DFT results

Q: What does MACE-MPA-0 (machine-learned potential) give for aluminum substituting for germanium (Al_Ge) in orthorhombic GeO4Ti [Cmmm, #65] (1 of 4 replaced)?
A: The substitution energy is -2.25 eV.

Q: What does DFT-r2SCAN give for germanium substituting for bismuth (Ge_Bi) (next to 1 Bi and 3 Pd) in rhombohedral Bi8Pd3Pt [R-3, #148] (1 of 16 replaced)?
A: The substitution energy is 0.46 eV.

Q: What does DFT-HSE06 give for arsenic substituting for sulfur (As_S) in alpha-tin(II) sulfide [Pnma, #62] (1 of 16 replaced) (remark: doubtful: it includes the strain energy of another functional's geometry)?
A: The substitution energy is 1.61 eV.

Q: What does DFT-HSE06 give for silicon substituting for aluminum (Si_Al) (5-fold site) in orthorhombic Al3Ca2MgZn4 [C222, #21] (1 of 9 replaced) (remark: doubtful: it includes the strain energy of another functional's geometry)?
A: The substitution energy is -0.33 eV.

Task: estimate the PET-OMat-S (machine-learned potential) result for tin substituting for lithium (Sn_Li) (site 1 of 3) in rhombohedral Li7O6Ta [R3, #146] (1 of 14 replaced).
Answer: substitution energy 5.08 eV

Task: estimate the DFT-r2SCAN result for tin substituting for titanium (Sn_Ti) (site 2 of 2) in Ni3Ti-type Pt3Ti (1 of 8 replaced).
Answer: substitution energy 2.23 eV

Q: What does MACE-MPA-0 (machine-learned potential) give for aluminum substituting for zinc (Al_Zn) in monoclinic NSbSr2Zn [P2_1/m, #11] (1 of 8 replaced)?
A: The substitution energy is -0.30 eV.

Task: estimate the r²SCAN+rVV10 result for hydrogen substituting for oxygen (H_O) (site 3 of 4) in monoclinic O8Ta2Zn3 [C2/c, #15] (1 of 16 replaced).
Answer: substitution energy 5.71 eV

Task: estimate the PET-OMat-S+D3(BJ) (machine-learned potential) result for gallium substituting for germanium (Ga_Ge) in tetragonal As4Be2GeSn [I-4, #82] (1 of 4 replaced).
Answer: substitution energy -0.27 eV

Q: What does r²SCAN+SOC give for germanium substituting for silicon (Ge_Si) (13-fold site) in hexagonal Si4Zr5 [P6_3/mcm, #193] (1 of 16 replaced) (remark: doubtful: it includes the strain energy of another functional's geometry)?
A: The substitution energy is -0.09 eV.

Task: estimate the DFT-HSE06 result for carbon substituting for phosphorus (C_P) (site 3 of 5) in monoclinic Mo8P5 [Pm, #6] (1 of 10 replaced) (remark: doubtful: it includes the strain energy of another functional's geometry).
Answer: substitution energy 2.24 eV

Task: estimate the r²SCAN+rVV10 result for niobium substituting for vanadium (Nb_V) in orthorhombic CuPd2V [Fmmm, #69] (1 of 8 replaced) (remark: doubtful: it includes the strain energy of another functional's geometry).
Answer: substitution energy -0.27 eV